Computed values

rev-vdW-DF2 gives Zr(NEtMe)4 adsorbed on bare NiSi(010), in the setting Pnma, whose b is the shortest axis (adsorbed without dissociation, 0.44/nm²) (remark: partly dissociated, with a bond stretched by over 18%; the thin slab distorts; the surface is metastable, as it has a lower form) a shortest Zr_ads–Ni_surf bond distance of 2.96 angstrom.